First-principles data

With DFT (PBEsol), we obtain for AlNbO4 [I-4m2, #119] (started as I-4m2) an E_f of -2.82 eV atom⁻¹.
With DFT (PBEsol), we obtain for Ta2Ru3VN6 [P-6m2, #187] an E_f of -0.12 eV atom⁻¹.
With r2SCAN meta-GGA, we obtain for MgCdGe2P4 [I-4] an E_f of -0.29 eV atom⁻¹.
Calculations on Na2SrPbCl6 [R3, #146] with MACE-MPA-0 (machine-learned potential) yield an E_f of -1.93 eV atom⁻¹.
With DFT (PBEsol), we obtain for Sn2AsTe [R-3m, #166] an E_f of -0.17 eV atom⁻¹.
Calculations on Y2Sc6C [Fm-3m, #225] with WC (remark: doubtful: it includes the strain energy of another functional's geometry) yield an E_f of -0.06 eV atom⁻¹.
With DFT-LDA, we obtain for ordered ScTe0.5Se0.5 [P-6m2, #187] an E_f of -1.49 eV atom⁻¹.
Calculations on GeSc2Se4 [R3m] with optB88-vdW yield an E_f of -1.33 eV atom⁻¹.
Calculations on V4AuC2S [P-6m2, #187] with BLYP (remark: doubtful: it includes the strain energy of another functional's geometry) yield an E_f of -0.58 eV atom⁻¹.
With DFT (PBEsol), we obtain for LiCd2InS4 [I-42m, #121] an E_f of -0.80 eV atom⁻¹.
Calculations on Zn2SbTe [Amm2, #38] with MACE-MPA-0 (machine-learned potential) yield an E_f of -0.05 eV atom⁻¹.
With r2SCAN meta-GGA, we obtain for Cd2Ge2P3Sb [C2, #5] an E_f of -0.10 eV atom⁻¹.
With HSE06 hybrid DFT, we obtain for La2Pd2PBiO2 [P4mm, #99] an E_f of -1.95 eV atom⁻¹.
Calculations on Pb2CdSnS4 [Pmm2, #25] with PET-MAD-S 1.6 (machine-learned potential) yield an E_f of -0.62 eV atom⁻¹.
With BLYP, we obtain for In2GaAlSb4 [R3m, #160] (remark: doubtful: it includes the strain energy of another functional's geometry) an E_f of -0.21 eV atom⁻¹.
Calculations on Tl2BaSn2Te4 [C2/m] with DFT-LDA (remark: doubtful: it includes the strain energy of another functional's geometry) yield an E_f of -0.50 eV atom⁻¹.
With DFT (PBEsol), we obtain for MgTaRh2 [I4/mmm, #139] an E_f of -0.55 eV atom⁻¹.
With OFR2, we obtain for HfTiCN [Pmma] an E_f of -1.33 eV atom⁻¹.
Calculations on Sn3SeTe2 [Immm, #71] with PET-OMAD-S (machine-learned potential) yield an E_f of -0.34 eV atom⁻¹.
Calculations on In2Au3Sb5 [R3m, #160] with PET-OMAD-S (machine-learned potential) yield an E_f of 0.13 eV atom⁻¹.
Calculations on Sc3B4 [Immm] with DFT-LDA (remark: doubtful: it includes the strain energy of another functional's geometry) yield an E_f of -0.71 eV atom⁻¹.
Calculations on BaCaZn2Ge2 [Imm2, #44] with PET-OMat-S (machine-learned potential) yield an E_f of -0.48 eV atom⁻¹.
With SevenNet-0 (machine-learned potential), we obtain for ordered In0.5Al1.5O3 [Cm, #8] an E_f of -2.63 eV atom⁻¹.
Calculations on Ti6InSn [P-6m2, #187] with HSE06 hybrid DFT yield an E_f of -0.24 eV atom⁻¹.